PBEsol+DMFT run on V₂MoTe₆ (#12) finished: largest lasting moment of a d shell in the paramagnet = 0.287 μB, largest instantaneous moment of a d shell = 1.932 μB, mass enhancement of the quasiparticles = 1.236
PBEsol+DMFT run on Ca3Cr2O7 (I4/mmm) (remark: not the ground state) finished: largest lasting moment of a d shell in the paramagnet = 1.671 μB, largest instantaneous moment of a d shell = 2.252 μB, mass enhancement of the quasiparticles = 3.337
PBEsol+DMFT run on TiWNbC₃ (#156) finished: largest lasting moment of a d shell in the paramagnet = 0.056 μB, largest instantaneous moment of a d shell = 1.649 μB, mass enhancement of the quasiparticles = 1.040
PBEsol+DMFT run on MgVO₃ (#63), -1% equibiaxial strain in (010) finished: largest lasting moment of a d shell in the paramagnet = 1.012 μB, largest instantaneous moment of a d shell = 1.585 μB
PBEsol+DMFT run on Ti₂Cu₃ (#129) finished: largest lasting moment of a d shell in the paramagnet = 0.363 μB, largest instantaneous moment of a d shell = 1.695 μB, mass enhancement of the quasiparticles = 1.385
PBEsol+DMFT run on Ru₂MoCrN₄ (#187) finished: largest lasting moment of a d shell in the paramagnet = 0.278 μB, largest instantaneous moment of a d shell = 1.928 μB, mass enhancement of the quasiparticles = 1.263
PBEsol+DMFT run on SrLa₂Pd₉ (#166), at 4 GPa finished: largest lasting moment of a d shell in the paramagnet = 0.016 μB, largest instantaneous moment of a d shell = 0.700 μB, mass enhancement of the quasiparticles = 1.017
PBEsol+DMFT run on L12 Fe3Pt (Pm-3m) finished: largest lasting moment of a d shell in the paramagnet = 2.264 μB, largest instantaneous moment of a d shell = 2.638 μB
PBEsol+DMFT run on Ru3Ga (Fm-3m), on the lattice of Co3Ga finished: largest lasting moment of a d shell in the paramagnet = 0.491 μB, largest instantaneous moment of a d shell = 1.615 μB, mass enhancement of the quasiparticles = 1.487
PBEsol+DMFT run on SrNiSi₂ (#63) finished: largest lasting moment of a d shell in the paramagnet = 0.042 μB, largest instantaneous moment of a d shell = 0.967 μB, mass enhancement of the quasiparticles = 1.085
PBEsol+DMFT run on Ti2Si2O7 (C2/m), on the lattice of Sc2Si2O7 finished: largest lasting moment of a d shell in the paramagnet = 0.971 μB, largest instantaneous moment of a d shell = 1.297 μB
PBEsol+DMFT run on CoFe4Ni3 (C2) finished: largest lasting moment of a d shell in the paramagnet = 2.182 μB, largest instantaneous moment of a d shell = 2.564 μB
PBEsol+DMFT run on Ta2RuAl3 (P63/mmc) finished: largest lasting moment of a d shell in the paramagnet = 0.084 μB, largest instantaneous moment of a d shell = 1.454 μB, mass enhancement of the quasiparticles = 1.054
PBEsol+DMFT run on Co4PtNi3 (C2/m) finished: largest lasting moment of a d shell in the paramagnet = 1.037 μB, largest instantaneous moment of a d shell = 1.696 μB, mass enhancement of the quasiparticles = 2.362
PBEsol+DMFT run on Ti4CoGa3 (P4/mmm) finished: largest lasting moment of a d shell in the paramagnet = 0.279 μB, largest instantaneous moment of a d shell = 1.653 μB, mass enhancement of the quasiparticles = 1.317
PBEsol+DMFT run on Hg₂MnPN₄ (#42) finished: largest lasting moment of a d shell in the paramagnet = 3.902 μB, largest instantaneous moment of a d shell = 4.012 μB